Computed values

Formula & Space group & System & Functional & Remark & Result \\
\hline
an isolated pair of neutral Xe and Au atoms & - & lowest electronic state found, relative to the separate atoms & scalar-relativistic ωB97M-V & not checked against measurements & V(r = 0.4 Å) 9012.8 eV; V(r = 0.45 Å) 6307.7 eV; V(r = 0.5 Å) 4573.0 eV; V(r = 0.6 Å) 2565.2 eV; V(r = 0.7 Å) 1488.8 eV; V(r = 0.8 Å) 900.6 eV \\
A-La$_2$O$_3$ & - & vacant O site, 4-coordinate O site, mean O–La bond length 2.39 Å, spin-only moments 1 μB (charge -1) and 2 μB (charge -2), charge -1 in a higher-lying local minimum & r2SCAN meta-GGA & one charge is never the lowest (negative U); the spin is unsure; a real capture probably passes through an excited state; from an extrapolated curve; such barriers missed their lab check, and real ones can be far lower & Marcus electron-capture barrier, q = -1 0.08 eV \\
vacancy of Se in free-standing monolayer WSSe (Janus 2H) & - & - & r2SCAN+rVV10 & such values missed their lab check & acceptor ionization energy (-/0) 1.64 eV; (-/0) thermodynamic transition level below the conduction band edge 0.21 eV; position of the 0/-1 defect transition level relative to E$_{vac}$ -4.03 eV \\
cleavage of chlorine from surface-bound SiCl$_3$CH$_3$, with SiCl$_2$CH$_3$ and Cl both staying adsorbed, on NiSi$_2$(111) terminated by silicon & - & - & rev-vdW-DF2 & this method missed its lab check & barrier height from the adsorbed reactant to the transition state 0.65 eV; E$_{TS}$ − E(gas-phase reactant) 0.24 eV \\
β-Ga$_2$O$_3$ & - & Fe$_{i}$ diffusion, path: the lowest for long-range travel along one line, charge +2 & HSE06 hybrid DFT & a rival form or path lies close; the supercell may bias an open shell's anisotropy; not checked against measurements & lowest principal component of the activation elastic dipole tensor, transition state minus the orientation average of the ground state (positive if the crystal expands) -13.1 eV; middle principal value of the elastic dipole difference between the transition state and the orientational average of the ground state, positive for expansion -8.9 eV; largest eigenvalue of ΔP$_{ij}$ = P$_{ij}$(saddle) − ⟨P$_{ij}$(ground state)⟩ averaged over orientations (positive for lattice expansion) 5.2 eV \\
loss of one H atom from adsorbed BHOH to the Ru(0001) surface, leaving BOH* and H* & - & - & harmonic transition-state theory on rev-vdW-DF2 & this method missed its lab check on barriers & log10 of the reverse rate coefficient in s⁻¹ per surface site at 300 °C, for unit coverages of the reacting species 10.9 \\
gaseous MoO2 & - & name: molybdenum dioxide & ωB97M-V//ωB97X-D3(BJ) & the singlet is spin-contaminated, so the true gap is probably about twice this & E(singlet) − E(triplet) 0.24 eV \\
the reaction SiClCH3* → SiCH3* + Cl* on Ir(111) & - & - & rev-vdW-DF2 & - & transition-state Si–Cl bond length for the bond being broken 2.62 Å; imaginary frequency of the transition state (magnitude, rigid slab) 124 cm-1; net atomic Bader charges summed over the adsorbate in the transition state 0.81 e; ZPVE correction to the forward barrier height -0.02 eV \\
gaseous SiF3(acac) & - & name: (acetylacetonato)trifluorosilane & ωB97M-V without VV10//ωB97X-D3(BJ) & not checked against measurements & isotropic static electronic polarizability 13.6 Å3 \\
RhSi & Pnma, #62 & P dopant on a Si site & RPBE & not checked against measurements & relative formation energy of P (most stable site = 0) under extreme Rh-rich conditions, at which a native defect forms at no energy cost 0.00 eV; relative formation energy of P (most stable site = 0) under extreme Si-rich conditions, at which a native defect forms at no energy cost 0.00 eV; formation energy relative to the most stable P site, at the midpoint of the chemical potential range 0.00 eV \\
SiO2 & P3121 & α-quartz structure, in shear on (11-20) along [0001], other stresses relaxed & r2SCAN meta-GGA & not checked against measurements; the functionals may not fail in the same way; the indices depend on the axes' setting, which may be turned 180° about c from the usual one & γ$_{eng}$ at τ$_{peak}$ 9.6 % \\
gaseous RuI(CO)3 & - & name: tricarbonyliodoruthenium & ωB97X-D3(BJ) & - & lowest CO ligand spin population (Hirshfeld) 0.00; highest spin population of a single coordinated CO from Hirshfeld analysis 0.01 \\